First-principles data

bulk MgCl2 (R-3m), etch reaction MgCl2(s) + HI(g) → MgClI(g) + HCl(g) by ωB97M-V//r2SCAN+rVV10 (remark: only r2SCAN+rVV10 has a lab check's verdict) => overall ΔE per removed atom 2.64 eV
(101) surface of α-cristobalite SiO2 with 4.9 Q³ silanols/nm², band of the Si-O stretch of OH bonded to Si (mixed with the bend of OH bonded to Si; motion of the slab's own bonds; 4 modes per cell) at the reacting site before the step O-H* + HfCp(NMe2)3 → O-Hf(C5H5)(NMe2)2* + HNMe2, A_cell = 1.6 nm² by rev-vdW-DF2 => mean bond distance of the stretching bonds 1.645 Å
a-InGaZnO4 model prepared by cooling at 270 K/ps, Zn atom (bonded to 5 O; 3.98 Å from the defect) at interstitial H (charge -1; as H on metal; nearest metals Ga at 1.8 Å, Zn at 1.8 Å, Zn at 2.0 Å, Ga at 2.7 Å and In at 3.5 Å) by r²SCAN (remark: not checked against measurements; a learned potential made the glass; usually not the lowest form at this charge; without the cell's charged background, about 0.2 eV higher per unit of positive charge; with the core hole its sign may differ) => initial-state contribution to the Zn 1s binding energy shift from the average over Zn atoms in the defect-free film 0.01 eV, defect-induced initial-state shift in the Zn 1s binding energy of the same atom -0.02 eV
formation of cyclo[C(C)CHCHCHCH]* and H* from cyclo[C(CH)CHCHCHCH]* on the Ru(0001) facet by harmonic transition-state theory on rev-vdW-DF2 (remark: this method missed its lab check on barriers) => log10 of the rate constant of the forward reaction in s⁻¹ at 200 °C 10.2, log10 of the rate constant of the forward reaction in s⁻¹ at 300 °C 10.8, log10 of the rate constant of the forward reaction in s⁻¹ at 400 °C 11.1, log10(k_rev/s⁻¹) at 300 °C, per site at unit coverages 7.7
a-TiO2 (4.1 OH/nm²), H2O adsorbed on a full inhibitor layer of ethanol (bound by EtOH + OH* → C2H5O* + H2O; 4.1 per nm²), 1.46 nm² supercell, gas pressure 10 Pa by transition-state theory on ωB97M-V//r2SCAN+rVV10 (remark: r2SCAN+rVV10 missed its lab check on layers' densities and losses; one patch of a glass that a learned potential made) => lg θeq for molecular adsorption at 250 °C, with no reactions considered -4.8
polar orthorhombic (Pca21) ZrO2, (111) film at +2% biaxial strain by r²SCAN (remark: not checked against measurements) => average low-frequency dielectric constant at constant strain 28.8, static dielectric constant normal to the film at fixed strain 27.6, average high-frequency dielectric constant ε∞ 5.02, long-axis (a) static dielectric constant, strain-clamped 22.6, ε22(0), electronic plus ionic, at fixed strain 31.6, static dielectric tensor component ε33 at fixed strain, with 3 along the polar axis c 32.1
Y2Si2O7 glass, reaction Y-O + HF → Y-F + H-O of one molecule with one Y-O bond, for one 2.41 Å bond chosen for a low-energy transition state, attacked Y bonded to 8 O, leaving O bonded to 1 Si and 3 Y at 96°, 101° and 151° to that bond by PBE0-D3(BJ) on r2SCAN+rVV10 geometries (remark: a learned potential made the glass; the molecule falls apart with no barrier; the attacked bond doesn't fully break) => computed zone-centre energy gap of the cell at the product geometry 6.82 eV
GaAs (F-43m), B on Ga's site at the extrinsic stacking fault on (111), charge 0, relative to its site in the bulk by r2SCAN (VASP) (remark: not checked against measurements) => site energy at 1.2 Å from the fault center toward the anion face (cubic stacking) 0.000 eV, E_site at d = 2.0 Å from the fault center (cation-face side, hexagonal layer) 0.046 eV, E_site (hexagonal stacking, 4.5 Å from the fault midplane toward the anion face) 0.049 eV, relative energy of the site with local cubic stacking 5.3 Å from the fault midplane on the cation-face side -0.007 eV, relative energy of the site with local cubic stacking 8.6 Å from the fault midplane on the cation-face side -0.003 eV
a-Si3N4 slab terminated by NH2 (4.3 nm⁻²) and NH (4.3 nm⁻²), reaction N-H* + HfCp(NMe2)3 → N-Hf(C5H5)(NMe2)2* + HNMe2 (HfCp(NMe2)3 = (cyclopentadienyl)tris(dimethylamido)hafnium) at a full inhibitor layer of hexafluoroacetylacetone (enol) (bound by Hhfac + NH2* → C5HO2F6* + NH3; 1.7 per nm²), less one molecule per cell,, 1.16 nm² supercell, gas pressure 10 Pa by transition-state theory on HSE06-D3(BJ)//r2SCAN+rVV10 (remark: not checked against measurements; its edge-sharing tetrahedra may be unusually reactive; one patch of a glass that a learned potential made; the slab has a lower form; with estimated vibrations) => Arrhenius activation energy at 250 °C, relative to the adsorbed state 0.60 eV, log10(k/s⁻¹) from the adsorbed state at 250 °C 5.4, log10 of the reverse rate constant in s⁻¹ at 250 °C 8.8, log10 of the reaction probability at 250 °C -3.8
diamond cubic silicon (#227), Pt_Si-H_i, charge +1, Cs symmetry, atom: the defect's H, with 1 Pt and 1 Si as neighbours by r²SCAN (remark: the structure may be metastable in r2SCAN; may depend on the cell's size and k-points) => bond angle θ(Pt-H-Si) 89 deg
Mo2N (I41/amd), Ni migration by the vacancy mechanism, on Mo's site, paired with a vacancy of Mo by optB86b-vdW on r2SCAN geometries (remark: not checked against measurements; the host's order may not be its lowest; the perfect host can distort, which makes this less sure; a lower path may be missing; activation energies built on it missed their lab check) => energy barrier for migration parallel to [100] 2.49 eV, upper limit on the migration energy for diffusion in all three dimensions 2.49 eV, maximum saddle-point energy of the dopant-moving jumps, with the lowest dopant–vacancy pair as zero 0.59 eV
gas-phase reaction BH2(OiPr) → BH2 + OiPr by a collision-limit estimate on ωB97M-V//PBE0-D3(BJ) (remark: not checked against measurements) => log10 of the upper-bound first-order rate constant (s⁻¹) in the high-pressure limit at 200 °C -46.8, log10 of the upper-bound first-order rate constant (s⁻¹) in the high-pressure limit at 300 °C -35.3, log10 of the upper-bound first-order rate constant (s⁻¹) in the high-pressure limit at 400 °C -27.2